DFT results

r²SCAN+rVV10 shifted to the HSE06 gap predicts that BiBa₂SbS₅ (No. 36) has a calculated excess of the optical onset over the energy gap of 1.08 eV, a lowest photon energy with direct absorption coefficient α_dir ≥ 10 μm⁻¹ of 2.10 eV, an optical absorption coefficient for vertical transitions at a wavelength of 589 nm of 10 per μm and an ideal solar cell efficiency for a 0.5 μm thick absorber with direct absorption only of 7.1 %.
r²SCAN+U+rVV10 predicts that FeCl₂ (No. 12) has a first-order pressure coefficient of the electronic gap of -46.8 meV/GPa, a calculated derivative of the band gap with respect to ln V of 1.04 eV, a calculated volume deformation potential of the minimum direct band gap of 1.03 eV, a logarithmic derivative of the magnetic moment with respect to volume of 0.01 and a modulus of hydrostatic compression of 22.2 GPa. In experiments on FeCl2 (R-3m), the bulk modulus is 35.3 GPa.
DFT-r2SCAN predicts that AuCaSr₂Ba (No. 123) has an E_f of -0.35 eV atom⁻¹.
r²SCAN+U shifted to the HSE06 gap gives AlWO4 (P21/c) a calculated excess of the optical onset over the energy gap of 0.38 eV, a lowest photon energy with direct absorption coefficient α_dir ≥ 10 μm⁻¹ of 3.25 eV, an optical absorption coefficient for vertical transitions at a wavelength of 589 nm of 1.5 per μm and an ideal solar cell efficiency for a 0.5 μm thick absorber with direct absorption only of 13.0 %.